Calculations on La6Rh5(0 0 1) (space group Pnnm, no. 58) with r²SCAN yield a surface energy σ of 1.0 J m-2.
With r²SCAN, we obtain for TaSbO5(1 0 1) (space group P21/c, no. 14) a surface energy σ of 1.4 J m-2.
With r2SCAN+rVV10, we obtain for AgBiS2(1 1 3) (space group P4/mmm, no. 123) (remark: perhaps lowered by a distortion) a surface energy σ of 0.5 J m-2.
Calculations on LaLu(CN2)3(10-11) (space group R3c, no. 161) with r²SCAN yield a surface energy σ of 0.7 J m-2.
With r2SCAN+rVV10, we obtain for Cu2HfI6(1 0 0) (space group Pc, no. 7) a surface energy σ of 0.1 J m-2.
Calculations on LiZr2N3(0001) (space group R3m, no. 160) with r²SCAN (remark: may be polar) yield a surface energy σ of 1.0 J m-2.
Calculations on TlInTeO6(01-11) (space group P321, no. 150) with r2SCAN+rVV10 (remark: may be polar) yield a surface energy σ of 1.4 J m-2.
Calculations on the (0001) surface of Sr2BeSi (space group R3m) with r²SCAN yield a surface energy σ of 0.4 J m-2.
Calculations on Ba2P7Br(0 0 1) (space group P21/m, no. 11) with r²SCAN yield a surface energy σ of 0.3 J m-2.
With PBEsol, we obtain for LuZrCo2Si2(1 0 -1) (space group P21/m, no. 11) (non-spin-polarized) a surface energy σ of 1.8 J m-2.
Calculations on Sr3GeI2(1 3 1) (space group C2/m, no. 12) with r²SCAN yield a surface energy σ of 0.4 J m-2.
Calculations on L10 PtZn(1 0 2) with PBEsol yield a surface energy σ of 1.8 J m-2.
With r²SCAN, we obtain for CsSrRu4As4(0 0 1) (space group P4/mmm, no. 123) a surface energy σ of 0.3 J m-2.
With r²SCAN, we obtain for La2AlRuO6(1 1 2) (space group P21/c, no. 14) a surface energy σ of 1.4 J m-2.
Calculations on Ca4IrGa12(3 2 1) (space group Im-3m, no. 229) with r²SCAN yield a surface energy σ of 0.8 J m-2.
Calculations on Li2CaMo6Se8(0 0 1) (space group P-1, no. 2) with r²SCAN (remark: may be polar) yield a surface energy σ of 0.7 J m-2.
With r²SCAN, we obtain for the (100) surface of Bi8Ge3O18 (space group P1) a surface energy σ of 0.3 J m-2.
With r²SCAN, we obtain for YZrN2(0 0 1) (space group P4/nmm, no. 129) a surface energy σ of 1.1 J m-2.
Calculations on Cs8PdI6(1 1 3) (space group P4/mmm, no. 123) with r2SCAN+rVV10 yield a surface energy σ of 0.2 J m-2.
Calculations on LaOs(11-20) (space group P63/mmc, no. 194) with LDA yield a surface energy σ of 1.3 J m-2.
With r²SCAN, we obtain for Y3BO6(0 2 1) (space group Pnma, no. 62) a surface energy σ of 1.2 J m-2.
With r2SCAN+rVV10, we obtain for Cs2Sc6S9(0001) (space group P-31m, no. 162) a surface energy σ of 0.3 J m-2.
With r²SCAN, we obtain for CaCdHf2O6(0001) (space group R-3, no. 148) a surface energy σ of 0.8 J m-2.
With r2SCAN+D4, we obtain for H2TeO4(1 0 0) (space group P21/c, no. 14) a surface energy σ of 0.2 J m-2.
Calculations on the (210) surface of AlOF (space group Pnma) with r²SCAN yield a surface energy σ of 1.2 J m-2.
Calculations on Sc2Os(0 1 0) (space group Pnma, no. 62) with r²SCAN yield a surface energy σ of 1.5 J m-2.
Calculations on Ti4SnC3(10-11) (space group P63/mmc, no. 194) with r²SCAN yield a surface energy σ of 2.1 J m-2.
Calculations on CoAlO3(01-12) (space group R32, no. 155) (non-spin-polarized) with r²SCAN yield a surface energy σ of 1.9 J m-2.
Calculations on Lu6WO12(21-31) (space group R-3, no. 148) with r²SCAN yield a surface energy σ of 1.1 J m-2.
With r²SCAN, we obtain for the (111) surface of Ba2Al8S13 (space group Pm) a surface energy σ of 0.5 J m-2.
Calculations on LiPt5Cu3(2-1-12) (space group P-31m, no. 162) with r²SCAN yield a surface energy σ of 1.6 J m-2.
With r²SCAN, we obtain for Nb3Ag(1 1 0) (space group Pm-3n, no. 223) a surface energy σ of 2.3 J m-2.